Crystal; System; Method; Remark; Result
otherwise H-terminated Si(110); reaction SiH3Cl(g) → SiH2Cl* + H* (dissociative adsorption) at two bonded surface atoms (bare Si and bare Si), 1.25 nm² supercell; transition-state theory on RPBE//r²SCAN+rVV10; r2SCAN+rVV10 missed its lab check on barriers; "log rate (base 10, s⁻¹ per free site) with the gas at 1 Torr as the initial state, at 400 °C -1.6; log rate (base 10, s⁻¹ per free site) with the gas at 1 Torr as the initial state, at 600 °C -0.9; log rate (base 10, s⁻¹ per free site) with the gas at 1 Torr as the initial state, at 800 °C -0.4; log rate (base 10, s⁻¹ per free site) with the gas at 1 Torr as the initial state, at 1000 °C 0.0"
low-cristobalite SiO2(101) with 4.9 F per nm²; ligand transfer F* + Hhfac → hfac* + HF, which hands hfac to a top Si atom (originally bonded to 3 O and 1 F), 1.63 nm² supercell; transition-state theory on ωB97M-V//r²SCAN+rVV10; "r2SCAN+rVV10 missed its lab check on barriers; the products lie above the transition state"; "lg(r/s⁻¹) per free surface site at 150 °C, starting from the gas at a pressure of 1 Torr -10.3; lg(r/s⁻¹) per free surface site at 250 °C, starting from the gas at a pressure of 1 Torr -8.6; lg(r/s⁻¹) per free surface site at 350 °C, starting from the gas at a pressure of 1 Torr -7.4; log10 k (k in s⁻¹) at 150 °C, starting from the adsorbed state -3.1; log10 k (k in s⁻¹) at 250 °C, starting from the adsorbed state -0.3; log10 k (k in s⁻¹) at 350 °C, starting from the adsorbed state 1.5"